Relaxed structures from a DFT study of interstitial C near the interface of Al2O3 on 4H-SiC(0001)

They can include metastable forms and reference structures, such as a clean host or a free molecule. Learned potentials proposed many of the starting structures, and made any amorphous part.

A periodic cell (Al100C151H8O162Si150, charge -3, net moment 1 μB), relaxed in HSE06:
571
Lattice="10.6706 11.0892 0 -11.5242 11.0892 0 0.2194 0.2714 24.2736" pbc="T T T"
C 7.734 11.867 0.108
C -0.786 3.085 0.199
C -3.816 3.729 0.224
C -4.621 6.652 0.239
C 0.421 8.195 0.202
C -5.507 9.626 0.197
C 5.576 9.584 0.234
C -3.331 11.876 0.177
C -1.186 14.175 0.233
C -7.209 15.496 0.152
C 3.836 15.533 0.211
C -5.036 17.737 0.247
C 0.004 19.303 0.213
C 0.051 0.075 0.289
C 2.237 2.328 0.309
C 1.281 5.23 0.333
C 3.447 7.425 0.309
C -7.681 7.513 0.304
C -2.441 8.902 0.308
C 2.624 10.321 0.263
C -8.505 10.469 0.307
C -0.406 11.19 0.298
C -6.331 12.59 0.345
C 4.741 12.573 0.303
C 1.794 13.381 0.273
C -4.176 14.809 0.266
C -2.863 19.997 0.277
C -1.656 5.968 0.445
C 0.866 16.324 0.389
C -2.061 17.067 0.448
Si 0.463 1.842 0.828
Si -2.505 2.507 0.769
Si 4.755 6.149 0.781
Si -6.371 6.184 0.783
Si -4.215 8.393 0.823
Si 6.886 8.383 0.82
Si 0.907 9.899 0.839
Si -5.02 11.349 0.823
Si 6.043 11.324 0.8
Si -2.895 13.594 0.828
Si 5.151 14.326 0.842
Si 2.649 4.046 0.934
Si -3.383 5.432 0.905
Si 1.701 6.997 0.877
Si -7.173 9.203 0.918
Si 3.894 9.153 0.933
Si -10.226 9.892 0.901
Si -2.096 10.671 0.916
Si 8.987 10.674 0.855
Si 3.032 12.039 0.85
Si 0.048 12.921 0.861
Si -5.891 14.341 0.854
Si -3.788 16.526 0.915
Si 1.266 18.102 0.886
Si -0.397 4.728 1.035
Si -1.193 7.687 1.004
Si -8.026 12.16 0.984
Si 2.193 15.095 0.989
Si -1.614 18.789 0.99
Si -0.819 15.825 1.065
C 0.492 1.793 2.747
C -2.505 2.507 2.715
C -6.369 6.215 2.721
C 4.745 6.192 2.727
C -4.205 8.424 2.742
C 6.906 8.419 2.742
C -5.056 11.372 2.749
C 6.035 11.367 2.727
C 2.616 4.014 2.809
C -3.377 5.455 2.796
C 1.734 6.95 2.786
C -7.208 9.194 2.795
C 3.896 9.153 2.812
C -10.185 9.915 2.792
C 0.887 9.911 2.766
C -2.09 10.646 2.804
C 9.016 10.659 2.76
C -8.054 12.142 2.832
C 3.033 12.114 2.763
C 0.067 12.881 2.775
C -2.913 13.595 2.759
C -5.915 14.343 2.766
C 5.163 14.338 2.751
C 2.179 15.087 2.842
C -3.789 16.548 2.809
C 1.317 18.047 2.793
C -0.383 4.727 2.875
C -1.223 7.689 2.861
C -0.807 15.821 2.9
C -1.644 18.787 2.853
Si -1.229 1.295 3.374
Si 0.913 3.499 3.433
Si -2.106 4.218 3.419
Si -5.091 4.975 3.385
Si 3.045 5.742 3.403
Si -2.945 7.187 3.412
Si -5.92 7.933 3.373
Si 5.186 7.919 3.375
Si -8.913 8.68 3.418
Si 2.175 8.681 3.403
Si -0.801 9.425 3.427
Si -3.791 10.147 3.401
Si 7.308 10.147 3.378
Si -6.756 10.903 3.418
Si 4.326 10.885 3.386
Si -9.772 11.642 3.408
Si 1.331 11.627 3.392
Si -1.647 12.375 3.405
Si -4.627 13.103 3.376
Si 6.456 13.098 3.352
Si 3.471 13.833 3.402
Si -7.614 13.874 3.423
Si -2.526 15.311 3.443
Si -5.502 16.067 3.399
Si 2.612 16.825 3.408
Si -3.364 18.28 3.417
Si -1.23 20.522 3.418
Si 0.053 6.46 3.462
Si 0.479 14.58 3.459
Si -0.371 17.558 3.467
C -1.227 1.293 5.285
C 0.912 3.498 5.321
C -2.094 4.232 5.312
C 3.041 5.729 5.305
C 0.052 6.457 5.341
C -2.945 7.197 5.307
C -5.927 7.936 5.283
C 5.179 7.929 5.287
C 2.18 8.674 5.306
C -0.802 9.423 5.318
C -3.795 10.149 5.3
C 7.307 10.151 5.282
C -6.776 10.898 5.308
C 4.321 10.894 5.289
C -9.769 11.637 5.303
C 1.331 11.631 5.298
C -1.652 12.378 5.308
C -4.642 13.107 5.287
C 6.453 13.106 5.268
C 3.469 13.846 5.302
C -7.626 13.861 5.314
C 0.482 14.585 5.339
C -2.517 15.324 5.332
C -5.502 16.072 5.3
C 5.587 16.071 5.288
C 2.613 16.814 5.307
C -0.372 17.551 5.345
C -3.365 18.287 5.311
C 1.76 19.765 5.313
C -1.229 20.519 5.309
Si 0.477 1.776 5.926
Si 2.617 4.004 5.93
Si -0.38 4.728 5.935
Si -3.374 5.472 5.918
Si 4.749 6.216 5.926
Si 1.76 6.953 5.939
Si -1.235 7.697 5.929
Si -4.224 8.429 5.924
Si 6.877 8.43 5.92
Si -7.202 9.17 5.925
Si 3.895 9.167 5.911
Si 0.907 9.908 5.927
Si -2.087 10.652 5.923
Si 9.009 10.657 5.911
Si -5.069 11.384 5.919
Si 6.026 11.382 5.902
Si -8.06 12.132 5.92
Si 3.038 12.121 5.913
Si 0.056 12.858 5.935
Si -2.943 13.6 5.931
Si 8.149 13.6 5.915
Si -5.913 14.349 5.92
Si 5.179 14.343 5.905
Si 2.193 15.083 5.929
Si -0.805 15.819 5.947
Si -3.796 16.564 5.929
Si 4.319 17.305 5.922
Si 1.336 18.04 5.943
Si -1.66 18.79 5.929
Si 0.479 20.999 5.927
C 0.48 1.772 7.814
C 2.614 4 7.82
C -0.38 4.73 7.822
C -3.362 5.481 7.803
C 4.746 6.219 7.818
C 1.759 6.947 7.828
C -1.233 7.702 7.808
C -4.227 8.431 7.811
C 6.872 8.434 7.81
C -7.208 9.172 7.82
C 3.889 9.172 7.814
C 0.91 9.903 7.816
C -2.091 10.655 7.809
C 9.007 10.658 7.8
C -5.08 11.382 7.804
C 6.018 11.382 7.793
C -8.062 12.131 7.806
C 3.038 12.129 7.803
C 0.056 12.861 7.823
C -2.953 13.604 7.822
C 8.145 13.603 7.808
C -5.915 14.355 7.81
C 5.184 14.352 7.799
C 2.192 15.085 7.82
C -0.805 15.82 7.83
C -3.79 16.571 7.812
C 4.321 17.308 7.814
C 1.335 18.032 7.829
C -1.659 18.793 7.806
C 0.482 20.989 7.813
Si -0.815 2.998 8.429
Si -1.658 5.982 8.44
Si 0.475 8.177 8.449
Si -2.521 8.929 8.439
Si 8.578 8.931 8.435
Si -8.489 10.41 8.449
Si 2.612 10.411 8.447
Si -0.374 11.129 8.434
Si -3.385 11.875 8.439
Si 7.713 11.875 8.432
Si -6.35 12.628 8.423
Si 4.749 12.625 8.416
Si -9.333 13.365 8.442
Si 1.768 13.36 8.444
Si -1.241 14.087 8.439
Si 6.885 14.861 8.448
Si -7.2 15.582 8.441
Si 3.902 15.579 8.434
Si -2.085 17.073 8.442
Si 0.048 19.261 8.446
Si -0.801 22.218 8.43
Si 1.328 5.223 8.458
Si -4.638 6.705 8.451
Si 3.465 7.45 8.452
Si -5.502 9.659 8.459
Si 5.596 9.662 8.454
Si -4.215 14.863 8.46
Si 0.905 16.307 8.459
Si -5.066 17.796 8.454
Si 3.039 18.535 8.453
C -0.827 2.985 10.308
C -1.642 6.003 10.312
C -4.634 6.703 10.334
C 0.482 8.168 10.344
C -2.527 8.939 10.316
C 8.573 8.94 10.312
C -0.372 11.118 10.316
C -3.41 11.87 10.331
C 7.692 11.871 10.328
C -6.354 12.642 10.291
C 4.75 12.642 10.289
C -1.259 14.074 10.32
C -7.203 15.579 10.336
C 3.903 15.575 10.33
C -2.071 17.09 10.31
C -5.061 17.794 10.337
C 0.055 19.244 10.337
C -0.796 22.202 10.314
C 1.324 5.21 10.367
C 3.455 7.448 10.351
C -5.514 9.654 10.363
C 5.586 9.66 10.361
C -8.493 10.421 10.352
C 2.61 10.428 10.352
C -9.329 13.373 10.351
C 1.771 13.369 10.355
C -4.212 14.886 10.376
C 6.896 14.888 10.367
C 0.9 16.289 10.366
C 3.028 18.532 10.35
Si 0.473 1.76 10.892
Si -0.414 4.725 10.937
Si 4.761 6.222 10.941
Si 0.907 9.887 10.948
Si -2.103 10.659 10.905
Si 8.998 10.657 10.908
Si -8.04 12.154 10.95
Si 0.046 12.852 10.9
Si -2.98 13.59 10.9
Si 8.129 13.591 10.893
Si -5.916 14.355 10.932
Si 5.197 14.354 10.917
Si 2.202 15.091 10.946
Si -0.843 15.815 10.942
Si 4.337 17.308 10.937
Si 0.477 20.959 10.947
Si 2.62 4.008 10.951
Si -3.313 5.546 11.029
Si 1.752 6.927 10.968
Si -1.241 7.727 10.957
Si -4.225 8.421 10.992
Si 6.874 8.424 10.988
Si -7.223 9.167 10.956
Si 3.878 9.172 10.955
Si -5.126 11.386 10.971
Si 5.978 11.389 10.974
Si 3.064 12.157 10.957
Si -3.741 16.632 11.03
Si 1.326 18.005 10.966
Si -1.67 18.81 10.954
H 0.5 1.718 12.365
H 4.734 6.196 12.431
H 0.074 12.806 12.374
H 4.309 17.279 12.427
O -0.535 4.655 12.519
O -2.028 10.746 12.538
O 9.077 10.739 12.538
O -0.968 15.766 12.522
O 2.759 4.03 12.633
O 1.836 6.891 12.63
O -1.348 7.907 12.608
O -4.188 8.286 12.588
O 6.912 8.294 12.583
O -7.342 9.265 12.604
O 3.763 9.271 12.604
O 0.888 9.705 12.591
O -5.354 11.447 12.595
O 5.758 11.463 12.605
O -7.905 12.242 12.619
O 3.213 12.254 12.631
O -3.117 13.516 12.554
O 8.014 13.528 12.551
O -5.949 14.281 12.6
O 5.19 14.28 12.59
O 2.366 15.112 12.625
O 1.416 17.955 12.627
O -1.778 18.982 12.603
O 0.452 20.73 12.585
O -3.108 5.727 12.653
O -3.523 16.8 12.655
Al -2.987 7.426 13.55
Al -6.848 10.843 13.469
Al 4.256 10.841 13.489
Al -7.566 13.983 13.583
Al 3.604 14.005 13.558
Al -3.416 18.535 13.556
Al -1.723 4.08 13.674
Al 2.015 8.504 13.683
Al -0.948 9.452 13.69
Al 6.49 13.429 13.735
Al -4.644 13.459 13.75
Al -2.198 15.237 13.667
Al 1.575 19.584 13.677
Al -1.316 20.495 13.701
Al 9.159 12.108 13.758
Al -1.99 12.158 13.75
Al 2.139 16.528 13.926
Al 2.537 5.439 13.953
O -0.755 2.598 14.129
O -1.226 13.736 14.114
O -0.654 11.135 14.421
O 10.542 11.109 14.37
O -3.351 3.762 14.564
O -2.404 8.894 14.604
O 2.723 10.149 14.589
O -8.401 10.179 14.567
O -3.594 12.129 14.603
O 7.545 12.112 14.603
O -6.423 13.024 14.624
O 4.699 13.037 14.644
O -3.818 14.885 14.562
O -2.806 19.996 14.607
O 2.857 7.093 14.741
O 3.512 15.494 14.729
O 2.479 18.201 14.707
O 3.89 4.398 14.755
O 0.484 8.82 14.766
O -9.45 12.857 14.822
O 0.045 19.763 14.78
Al 1.074 11.038 14.854
Al -9.965 11.149 14.901
O 1.548 12.768 14.86
O 0.823 15.683 14.926
O 1.248 4.58 14.975
Al 0.25 13.923 15.043
Al 0.711 2.84 15.056
O -1.317 5.197 15.068
O -5.929 10.431 15.088
O 5.172 10.45 15.108
O -1.797 16.35 15.057
O -3.461 6.806 15.236
O -3.939 17.931 15.202
Al -3.146 5.115 15.713
Al -3.684 16.25 15.721
Al -4.441 11.198 15.793
Al 6.671 11.199 15.787
Al -0.31 16.64 15.928
Al 0.14 5.5 16.037
Al -7.265 9.658 16.033
Al 3.845 9.625 16.063
Al -2.948 8.379 16.213
Al -3.356 19.487 16.228
Al -6.817 12.532 16.258
Al 4.304 12.539 16.289
Al 4.018 15.52 16.427
Al 2.828 7.182 16.515
Al -7.154 15.516 16.458
Al 2.485 18.308 16.462
O -0.093 2.409 16.623
O 0.959 6.929 16.603
Al 0.408 8.661 16.608
O 0.584 10.654 16.611
O -10.484 10.756 16.612
O -0.592 13.551 16.61
Al -0.024 19.733 16.618
O -5.37 15.473 16.713
O 5.82 15.471 16.749
O 0.633 17.96 16.702
O 4.536 8.006 16.771
O -6.539 8.081 16.842
O -8.783 8.916 16.786
O 2.329 8.919 16.875
O -3.725 10.013 16.882
O 7.357 10.038 16.894
O -5.172 12.481 16.88
O 5.976 12.52 16.887
O -7.632 11.151 16.955
O 3.5 11.151 16.989
O -1.383 8.448 17.111
O -1.778 19.615 17.109
O -7.515 13.892 17.17
O 3.594 13.921 17.16
O 2.856 16.698 17.223
O -2.213 5.016 17.302
O 3.194 5.556 17.337
O -2.811 16.163 17.311
Al -0.245 12.049 17.452
O -0.237 15.892 17.559
Al 0.261 1.014 17.683
O 0.355 4.735 17.715
O -3.792 7.442 17.724
Al -4.731 14.07 17.696
Al 6.452 14.053 17.734
Al -1.632 14.727 17.664
O -4.219 18.591 17.66
Al -1.011 3.543 17.769
Al -9.147 10.474 17.825
Al 1.981 10.576 17.833
O -3.067 13.681 17.938
O 8.139 13.733 18.138
Al -5.442 7.836 18.231
Al 5.624 7.765 18.173
O 1.358 12.277 18.235
Al 1.299 16.518 18.248
Al -2.528 6.367 18.365
O -1.54 11.4 18.411
O -9.608 12.166 18.413
O 9.666 11.164 18.532
Al -3.071 17.489 18.451
Al 1.881 5.149 18.598
O 0.558 8.954 18.613
Al 2.653 13.409 18.586
O 0.153 20.202 18.614
Al 7.077 10.312 18.688
Al -3.824 10.366 18.684
Al -8.205 13.211 18.655
Al -1.171 8.823 18.906
O -5.424 9.507 18.941
O 5.539 9.466 18.881
Al -1.66 20.154 18.934
O 1.753 14.892 19.03
O -0.351 2.428 19.129
O -8.294 9.928 19.239
O 2.374 3.517 19.285
O -1.145 14.027 19.251
O 5.691 14.576 19.343
O 5.511 6.475 19.399
O -1.3 7.091 19.386
O 2.567 10.113 19.396
Al 8.707 12.475 19.392
Al -2.366 12.655 19.392
O -5.355 14.486 19.376
O -1.798 18.293 19.382
O -5.761 6.52 19.538
O 6.939 11.902 19.493
O -6.875 12.244 19.455
O 8.172 9.32 19.613
O -2.724 9.361 19.617
O -4.128 11.921 19.569
O 1.237 17.684 19.626
Al -6.726 10.459 19.677
O -3.05 5.461 19.771
Al 1.843 8.418 19.768
O 3.692 12.616 19.811
Al 1.36 19.585 19.834
O 1.714 6.411 19.869
O 3.622 8.058 19.916
Al 4.161 9.751 19.922
O -3.517 16.554 19.858
Al -4.712 5.133 19.982
Al 0.361 14.321 19.98
Al -5.258 16.124 20.145
Al 1.002 2.793 20.193
Al -5.474 13.052 20.461
Al 5.303 13.268 20.513
O -7.756 8.159 20.685
O 0.897 12.955 20.849
Al -1.774 6.258 20.95
Al 4.391 6.81 20.889
Al -2.137 17.381 20.939
O -1.35 20.774 20.994
O 4.39 5.007 21.059
Al -6.682 6.942 21.107
O -1.789 12.213 21.109
O -9.968 12.398 21.08
O 0.475 4.055 21.182
O -0.705 9.723 21.155
O 9.168 12.212 21.195
O 0.186 15.557 21.15
Al 8.46 9.196 21.418
Al -2.478 9.27 21.437
O -6.573 10.34 21.449
Al 1.062 17.083 21.413
O 1.498 8.505 21.543
Al 10.731 11.333 21.5
Al -0.04 11.49 21.539
Al 2.556 12.732 21.549
O 0.945 20.329 21.506
O -2.893 7.471 21.621
O 4.349 10.301 21.591
O 2.949 16.651 21.624
Al 1.459 6.525 21.708
O -6.942 13.429 21.669
O 4.095 13.926 21.702
O -0.507 18.07 21.723
O -3.267 18.515 21.731
O -4.701 5.203 21.805
O -0.323 6.873 21.843
O 5.657 7.834 21.826
O -4.154 13.423 21.807
O 6.734 13.431 21.768
O -5.404 7.93 21.91
O 1.825 11.136 21.933
O 7.158 10.331 21.972
O -3.761 10.405 21.973
O -4.876 16.207 21.959
O -1.961 4.734 22.059
Al -8.065 9.345 22.086
Al -8.466 12.488 22.139
O -2.196 15.827 22.07
O 3.211 6.857 22.335
Al 7.762 12.007 22.346
Al -3.029 12.043 22.402
Al -3.52 3.959 22.53
Al -0.094 8.58 22.518
Al -5.289 9.663 22.49
Al -7.309 15.079 22.502
Al -0.463 19.728 22.505
Al -4.218 6.839 22.573
Al 5.63 9.515 22.551
Al 2.753 9.798 22.603
Al -3.729 15.025 22.575
Al -4.665 17.873 22.578
Al -0.297 4.272 22.693
Al -0.614 15.348 22.749
Al 3.43 15.25 22.676
O -8.306 10.947 23.092
O -8.816 13.91 23.135
O 2.167 13.897 23.089
O 1.191 5.347 23.179
O -7.626 8.041 23.172
C 3.414 7.996 23.166
O -1.799 9.076 23.192
O -11.139 11.323 23.155
O -0.527 11.598 23.198
O 0.814 16.414 23.243
O -2.21 20.26 23.151
H -6.127 12.843 23.526
H 4.949 12.861 23.484
H -1.384 6.308 23.633
H -1.792 17.386 23.634
